Simulation summary

[AM05] TaP (tantalum phosphide) (R3m): density of states within about 0.2 eV of the Fermi level = 0.466 states/eV per atom, mean Fermi velocity = 3.849 10⁵ m/s
[DFT-LDA] Mg2AuCu (P4/mmm): density of states within about 0.2 eV of the Fermi level = 0.282 states/eV per atom, mean Fermi velocity = 11.33 10⁵ m/s